Compound	Symmetry	System	Theory	Substitution energy [eV]
NbSiTi	P31m	Mo(Ti), 1 in 9	PBEsol	0.87